First-principles data

When Zn₂Ga₃AlO₈ [No. 166] (shear strain of +3.6% between the [1-100] and [0001] directions) is calculated with r2SCAN meta-GGA (remark: doubtful), the orientationally averaged effective hole mass (harmonic average) is 1.431 m_0. We ran DFT (PBEsol) on Pb₃STe₂ [No. 71] ((010) plane strained biaxially by +3%) and found that its orientationally averaged effective hole mass (harmonic average) is 0.128 m_0, its total energy per atom referenced to zero strain is 21.00 meV/atom and its mean in-plane stress σ∥ (positive = tensile) is 3.368 GPa. When ZnSnS₃ [No. 148] is calculated with DFT-LDA, the orientationally averaged effective hole mass (harmonic average) is 0.524 m_0. We ran rVV10 on fcc argon (P = 6 GPa) (remark: doubtful) and found that its orientationally averaged effective hole mass (harmonic average) is 1.359 m_0. We ran DFT (PBEsol) on CdBiAsO₅ [No. 2] (+3% biaxial (001) strain at constant perpendicular cell length) (remark: doubtful) and found that its orientationally averaged effective hole mass (harmonic average) is 3.147 m_0. When Sc2S3 [Fddd] (at 0.5 GPa) is calculated with r2SCAN meta-GGA, the orientationally averaged effective hole mass (harmonic average) is 0.478 m_0. When AlGaP₂Te₄Se₄ [No. 1] (+1% uniaxial strain parallel to [100]) is calculated with HISS (remark: doubtful), the orientationally averaged effective hole mass (harmonic average) is 0.527 m_0. As measured, unstrained CdS (P63mc) has a hole mass of 0.8 m_e (300 K). We ran r2SCAN meta-GGA on CdS [R3m] (-1.5% uniaxial strain along [1-100]) and found that its orientationally averaged effective hole mass (harmonic average) is 0.421 m_0, its total energy per atom referenced to zero strain is 0.959 meV/atom and its uniaxial stress (tension positive) is -0.695 GPa. When CsLuCl2Br2 [R3m] (at 2 GPa) is calculated with r2SCAN meta-GGA, the orientationally averaged effective hole mass (harmonic average) is 1.493 m_0. We ran revTPSS on BaSb3 [P21/c] (remark: doubtful) and found that its orientationally averaged effective hole mass (harmonic average) is 0.404 m_0. We ran rVV10 on carbon diselenide (CSe₂) [No. 136] (shear strain of +2.25% between the [110] and [001] directions) (remark: doubtful) and found that its orientationally averaged effective hole mass (harmonic average) is 0.955 m_0. When oxygen difluoride (OF₂) [No. 62] is calculated with rev-vdW-DF2 (remark: doubtful: the pseudopotential, basis or grid may have caused an error), the orientationally averaged effective hole mass (harmonic average) is 5.059 m_0.